Relaxed structures from a DFT study of MoCp2 adsorbed on Si-terminated Mo5Si3(110)

They can include metastable forms and reference structures, such as a clean host or a free molecule. Learned potentials proposed many of the starting structures, and made any amorphous part.

A slab (C10H10Mo51Si40), relaxed in rev-vdW-DF2 with the first 35 atoms held:
111
Lattice="14.0363 0 0 -6.6495 11.9353 0 0 0 25" pbc="T T F"
Si 1.071 0.597 6
Si 3.213 1.79 6
Si 5.356 2.984 6
Si 7.498 4.177 6
Si 9.64 5.371 6
Si -2.254 6.564 6
Si -0.111 7.758 6
Si 2.031 8.951 6
Si 4.173 10.145 6
Si 6.316 11.339 6
Mo 5.286 0.589 7.01
Mo 10.893 0.604 7.01
Mo 1.141 2.991 7.01
Mo 9.571 2.977 7.01
Mo -0.181 5.364 7.01
Mo 5.425 5.378 7.01
Mo -4.326 7.765 7.01
Mo 4.104 7.751 7.01
Mo -5.648 10.138 7.01
Mo -0.042 10.152 7.01
Si 8.089 0.597 7.129
Si -1.662 2.984 7.129
Si 2.622 5.371 7.129
Si 6.907 7.758 7.129
Si -2.845 10.145 7.129
Mo 2.634 0.311 8.058
Mo -0.491 0.882 8.058
Mo 6.918 2.699 8.058
Mo 3.793 3.269 8.058
Mo -2.833 5.086 8.058
Mo 8.078 5.656 8.058
Mo 1.451 7.473 8.058
Mo -1.674 8.043 8.058
Mo 5.736 9.86 8.058
Mo 2.611 10.43 8.058
Mo 7.029 0.006 9.444
Mo 9.142 1.18 9.421
Si 4.842 1.387 9.385
Si 1.596 2.177 9.369
Mo 11.318 2.395 9.425
Mo -0.609 3.563 9.417
Si 9.115 3.773 9.378
Si 5.862 4.568 9.374
Mo 1.565 4.785 9.414
Mo 3.674 5.955 9.423
Si -0.634 6.163 9.376
Si -3.875 6.962 9.368
Mo 5.852 7.173 9.422
Mo 7.958 8.342 9.417
Si 3.66 8.562 9.378
Si 0.405 9.35 9.383
Mo -3.903 9.564 9.438
Si -6.085 10.948 9.379
Si 4.686 11.731 9.378
Mo -1.784 10.726 9.462
Mo 13.528 0.898 10.713
Mo 6.895 2.671 10.732
Mo 3.775 3.289 10.724
Mo 11.207 5.05 10.719
Mo 8.065 5.674 10.73
Mo 1.466 7.45 10.706
Mo -1.657 8.066 10.74
Mo 5.765 9.848 10.735
Mo 2.677 0.34 10.767
Mo 2.571 10.436 10.75
Mo 10.892 0.598 11.726
Mo 1.107 3.028 11.697
Mo 9.554 2.975 11.731
Mo -0.196 5.35 11.724
Mo 5.426 5.42 11.708
Mo 4.127 7.748 11.719
Mo 9.692 7.713 11.706
Mo -5.64 10.133 11.723
Si 8.113 0.613 11.792
Si 12.356 2.972 11.836
Si 2.619 5.374 11.827
Si 6.932 7.772 11.827
Si -2.877 10.086 11.844
Mo 5.244 0.575 11.856
Mo 0.018 10.117 11.851
Si -2.265 6.563 12.747
Si 1.056 0.685 12.769
Si 5.291 3.079 12.754
Si 7.48 4.162 12.752
Si 9.639 5.346 12.771
Si -0.059 7.667 12.768
Si 2.087 8.875 12.774
Si 4.182 10.151 12.754
Si 6.317 11.36 12.774
Si 3.108 1.974 12.925
H 5.76 1.092 13.542
H -0.775 9.845 13.767
Mo -3.551 11.507 13.794
C 5.299 0.07 14.149
C -0.428 10.855 14.118
H 8.266 9.457 14.488
C -4.996 10.072 14.941
H -3.228 8.687 14.984
C -3.667 9.648 15.245
C 0.46 10.943 15.19
C 5.743 0.829 15.35
H 1.233 10.215 15.437
H 0.554 0.029 15.472
C -5.167 11.401 15.463
H 5.321 1.792 15.636
C 6.816 0.192 15.931
C -3.028 10.701 15.944
C -3.942 11.792 16.078
H -2.009 10.679 16.319
H 2.899 0.797 16.586
H 7.354 0.532 16.814

A slab (C10H10Mo51Si40), relaxed in rev-vdW-DF2 with the first 35 atoms held:
111
Lattice="14.0363 0 0 -6.6495 11.9353 0 0 0 25" pbc="T T F"
Si 1.071 0.597 6
Si 3.213 1.79 6
Si 5.356 2.984 6
Si 7.498 4.177 6
Si 9.64 5.371 6
Si -2.254 6.564 6
Si -0.111 7.758 6
Si 2.031 8.951 6
Si 4.173 10.145 6
Si 6.316 11.339 6
Mo 5.286 0.589 7.01
Mo 10.893 0.604 7.01
Mo 1.141 2.991 7.01
Mo 9.571 2.977 7.01
Mo -0.181 5.364 7.01
Mo 5.425 5.378 7.01
Mo -4.326 7.765 7.01
Mo 4.104 7.751 7.01
Mo -5.648 10.138 7.01
Mo -0.042 10.152 7.01
Si 8.089 0.597 7.129
Si -1.662 2.984 7.129
Si 2.622 5.371 7.129
Si 6.907 7.758 7.129
Si -2.845 10.145 7.129
Mo 2.634 0.311 8.058
Mo -0.491 0.882 8.058
Mo 6.918 2.699 8.058
Mo 3.793 3.269 8.058
Mo -2.833 5.086 8.058
Mo 8.078 5.656 8.058
Mo 1.451 7.473 8.058
Mo -1.674 8.043 8.058
Mo 5.736 9.86 8.058
Mo 2.611 10.43 8.058
Mo 7.037 0.013 9.421
Mo 9.142 1.18 9.42
Si 4.85 1.424 9.385
Si 1.601 2.19 9.379
Mo 11.31 2.409 9.424
Mo -0.608 3.565 9.421
Si 9.089 3.786 9.384
Si 5.88 4.562 9.411
Mo 1.565 4.778 9.404
Mo 3.689 5.952 9.438
Si -0.624 6.168 9.379
Si 10.149 6.954 9.379
Mo 5.851 7.157 9.436
Mo 7.968 8.342 9.405
Si 3.66 8.548 9.392
Si 0.404 9.35 9.38
Mo -3.895 9.557 9.422
Mo -1.795 10.742 9.424
Si 7.938 10.938 9.379
Si 4.692 11.739 9.38
Mo 2.639 0.286 10.727
Mo 13.526 0.905 10.729
Mo -2.815 5.069 10.726
Mo 1.489 7.466 10.73
Mo -1.683 8.072 10.729
Mo 5.721 9.823 10.731
Mo 2.603 10.443 10.733
Mo 6.92 2.693 10.799
Mo 3.785 3.306 10.774
Mo 8.052 5.681 10.776
Mo 5.27 0.539 11.711
Mo 10.883 0.624 11.732
Mo 1.129 2.98 11.729
Mo 9.623 2.966 11.71
Mo -0.181 5.365 11.728
Mo -4.312 7.766 11.729
Mo -5.647 10.14 11.729
Mo -0.057 10.17 11.732
Si 8.084 0.608 11.815
Si -1.646 2.994 11.837
Si 2.544 5.337 11.754
Si 6.977 7.807 11.752
Si -2.863 10.136 11.836
Mo 5.415 5.396 11.884
Mo 4.12 7.726 11.874
Si -0.1 7.753 12.745
Si 6.314 11.327 12.742
Si 1.058 0.588 12.764
Si 3.203 1.747 12.766
Si 5.303 2.946 12.819
Si 7.558 4.197 12.823
Si 9.684 5.354 12.77
Si -2.239 6.57 12.762
Si 2.008 8.975 12.767
Si 4.164 10.178 12.769
C 4.865 6.393 13.786
H 4.286 7.439 13.77
H 6.967 7.144 14.344
H 3.11 5.021 14.358
H 6.294 1.011 14.61
H 8.651 2.31 14.627
C 4.072 5.447 14.642
C 6.093 6.561 14.635
Mo 6.121 4.116 14.86
C 6.556 1.841 15.265
C 7.804 2.527 15.275
C 5.831 6.14 15.948
C 4.575 5.449 15.953
C 5.739 2.377 16.304
C 7.776 3.496 16.321
H 4.736 2.043 16.558
H 8.592 4.162 16.591
H 4.1 4.982 16.813
H 6.487 6.294 16.803
C 6.51 3.377 16.98
H 6.188 3.95 17.846

A slab (C10H10Mo51Si40), relaxed in rev-vdW-DF2 with the first 35 atoms held:
111
Lattice="14.0363 0 0 -6.6495 11.9353 0 0 0 25" pbc="T T F"
Si 1.071 0.597 6
Si 3.213 1.79 6
Si 5.356 2.984 6
Si 7.498 4.177 6
Si 9.64 5.371 6
Si -2.254 6.564 6
Si -0.111 7.758 6
Si 2.031 8.951 6
Si 4.173 10.145 6
Si 6.316 11.339 6
Mo 5.286 0.589 7.01
Mo 10.893 0.604 7.01
Mo 1.141 2.991 7.01
Mo 9.571 2.977 7.01
Mo -0.181 5.364 7.01
Mo 5.425 5.378 7.01
Mo -4.326 7.765 7.01
Mo 4.104 7.751 7.01
Mo -5.648 10.138 7.01
Mo -0.042 10.152 7.01
Si 8.089 0.597 7.129
Si -1.662 2.984 7.129
Si 2.622 5.371 7.129
Si 6.907 7.758 7.129
Si -2.845 10.145 7.129
Mo 2.634 0.311 8.058
Mo -0.491 0.882 8.058
Mo 6.918 2.699 8.058
Mo 3.793 3.269 8.058
Mo -2.833 5.086 8.058
Mo 8.078 5.656 8.058
Mo 1.451 7.473 8.058
Mo -1.674 8.043 8.058
Mo 5.736 9.86 8.058
Mo 2.611 10.43 8.058
Mo 7.04 0.019 9.421
Mo 9.153 1.184 9.421
Si 4.83 1.391 9.377
Si 1.573 2.173 9.384
Mo 11.321 2.398 9.415
Mo -0.61 3.561 9.43
Si 9.122 3.787 9.384
Si 5.883 4.581 9.369
Mo 1.568 4.779 9.422
Mo 3.675 5.954 9.417
Si -0.629 6.159 9.376
Si 10.154 6.962 9.386
Si 3.675 8.559 9.378
Si 0.406 9.35 9.365
Mo -3.909 9.56 9.419
Mo -1.782 10.739 9.378
Si 7.934 10.941 9.4
Si 4.711 11.721 9.383
Mo 5.851 7.181 9.452
Mo 7.965 8.352 9.474
Mo 2.603 0.275 10.746
Mo 6.93 2.674 10.719
Mo 3.784 3.294 10.733
Mo -2.825 5.072 10.729
Mo 8.096 5.707 10.749
Mo 1.472 7.454 10.72
Mo -1.692 8.045 10.721
Mo 2.596 10.451 10.692
Mo 13.525 0.873 10.757
Mo 5.793 9.867 10.799
Mo 5.283 0.607 11.723
Mo 10.889 0.632 11.72
Mo 1.134 3.004 11.733
Mo 9.573 2.98 11.733
Mo -0.163 5.35 11.726
Mo 5.4 5.331 11.707
Mo 4.084 7.751 11.74
Si -2.746 10.185 11.688
Mo -0.05 10.163 11.697
Si 8.091 0.602 11.835
Si 12.368 2.976 11.829
Si 2.626 5.37 11.818
Mo -4.269 7.809 11.846
Si 6.862 7.701 11.88
Mo -5.602 10.117 11.874
Si 3.206 1.781 12.749
Si 7.496 4.185 12.746
Si -0.114 7.764 12.739
Si 1.978 9.001 12.72
Si 1.029 0.635 12.781
Si 5.362 2.969 12.774
Si 9.648 5.36 12.79
Si -2.211 6.516 12.765
Si 4.119 10.243 12.762
Si 6.252 11.342 12.963
H -3.937 8.38 13.71
C -4.798 9.162 13.767
Mo 5.881 8.87 13.917
H -3.4 10.943 13.948
H 3.381 7.032 14.194
C -4.304 10.436 14.281
C 8.163 8.751 14.704
C 4.152 7.552 14.756
H 8.122 7.68 14.916
H 5.724 5.963 14.984
C 5.355 6.954 15.239
H 3.181 9.52 15.27
C 4.036 8.855 15.353
C -4.983 10.76 15.471
C 8.154 9.748 15.752
H -4.829 11.669 16.049
C 5.961 7.879 16.116
C 5.168 9.062 16.182
H 6.888 7.705 16.654
H 7.551 9.727 16.654
H 5.357 9.944 16.785

A slab (C10H10Mo51Si40), relaxed in rev-vdW-DF2 with the first 35 atoms held:
111
Lattice="14.0363 0 0 -6.6495 11.9353 0 0 0 25" pbc="T T F"
Si 1.071 0.597 6
Si 3.213 1.79 6
Si 5.356 2.984 6
Si 7.498 4.177 6
Si 9.64 5.371 6
Si -2.254 6.564 6
Si -0.111 7.758 6
Si 2.031 8.951 6
Si 4.173 10.145 6
Si 6.316 11.339 6
Mo 5.286 0.589 7.01
Mo 10.893 0.604 7.01
Mo 1.141 2.991 7.01
Mo 9.571 2.977 7.01
Mo -0.181 5.364 7.01
Mo 5.425 5.378 7.01
Mo -4.326 7.765 7.01
Mo 4.104 7.751 7.01
Mo -5.648 10.138 7.01
Mo -0.042 10.152 7.01
Si 8.089 0.597 7.129
Si -1.662 2.984 7.129
Si 2.622 5.371 7.129
Si 6.907 7.758 7.129
Si -2.845 10.145 7.129
Mo 2.634 0.311 8.058
Mo -0.491 0.882 8.058
Mo 6.918 2.699 8.058
Mo 3.793 3.269 8.058
Mo -2.833 5.086 8.058
Mo 8.078 5.656 8.058
Mo 1.451 7.473 8.058
Mo -1.674 8.043 8.058
Mo 5.736 9.86 8.058
Mo 2.611 10.43 8.058
Mo 7.038 0.006 9.424
Mo 9.15 1.174 9.427
Si 4.835 1.386 9.376
Si 1.572 2.169 9.382
Mo 11.323 2.388 9.426
Mo -0.606 3.564 9.424
Si 9.124 3.78 9.359
Si 5.862 4.576 9.374
Mo 1.572 4.776 9.425
Mo 3.669 5.962 9.424
Si -0.62 6.166 9.377
Si -3.875 6.971 9.374
Mo 5.851 7.175 9.419
Mo 7.96 8.347 9.418
Si 3.663 8.579 9.381
Si 0.431 9.353 9.382
Mo -3.901 9.57 9.424
Mo -1.784 10.723 9.425
Si 7.914 10.948 9.38
Si 4.7 11.721 9.389
Mo 2.652 0.286 10.731
Mo 6.923 2.679 10.714
Mo 3.78 3.288 10.728
Mo -2.82 5.069 10.715
Mo 8.061 5.686 10.719
Mo 1.463 7.443 10.732
Mo -1.683 8.065 10.727
Mo 13.533 0.9 10.784
Mo 5.75 9.831 10.788
Mo 2.603 10.451 10.782
Mo 5.294 0.588 11.73
Mo 1.145 2.984 11.734
Mo 9.541 3.032 11.684
Mo -0.181 5.356 11.73
Mo 5.421 5.374 11.731
Mo 4.094 7.689 11.704
Mo -4.323 7.765 11.731
Mo -5.587 10.115 11.702
Mo -0.041 10.143 11.734
Si 8.074 0.595 11.804
Mo 10.895 0.594 11.765
Si -1.654 2.994 11.803
Si 2.608 5.354 11.838
Si 6.909 7.748 11.809
Si -2.822 10.149 11.838
Si 7.495 4.177 12.747
Si 9.642 5.373 12.75
Si 1.116 0.561 12.777
Si 3.225 1.787 12.761
Si 5.355 2.978 12.759
Si -2.249 6.562 12.754
Si -0.116 7.747 12.763
Si 2.035 8.898 12.775
Si 4.181 10.071 12.842
Si 6.375 11.289 12.84
H 10.379 1.532 13.491
H 7.518 9.13 14.315
C 10.709 0.947 14.397
H 5.128 7.9 14.482
H 12.668 1.967 14.868
H 2.159 11.771 14.898
C 6.775 9.293 15.095
Mo 5.123 10.964 15.069
C 9.778 0.213 15.214
C 11.837 1.348 15.198
C 5.51 8.639 15.184
C 6.93 10.147 16.224
C 4.86 9.082 16.366
H 7.804 10.753 16.449
C 10.334 0.174 16.514
C 11.588 0.866 16.504
H 3.886 8.753 16.719
C 5.751 9.994 17.024
H 12.253 0.988 17.357
H 3.24 11.615 17.375
H 5.564 10.484 17.976
